First-principles data

According to DD-RSH-CAM, a P-for-Zn substitution (P_{Zn}) in ordered Mg₀.₅Zn₀.₅Se (P4̄m2, no. 115) (an ordered alloy) has a shortest P–Se separation, defect charge 0 of 2.36 Å, an off-center displacement of P (charge state 0) of 1.11 Å, a shortest P–Se separation, defect charge -1 of 2.42 Å, an off-center displacement of P (charge state -1) of 0.93 Å, a shortest P–Se separation, defect charge -2 of 2.42 Å and an off-center displacement of P (charge state -2) of 1.62 Å. At the HSE06 level, the P interstitial (Pᵢ) in rhombohedral dibismuth triselenide (R3̄m, no. 166) shows a shortest P–Se separation, defect charge +5 of 2.18 Å, a shortest P–Se separation, defect charge +3 of 2.27 Å and a shortest P–Se separation, defect charge -1 of 2.21 Å.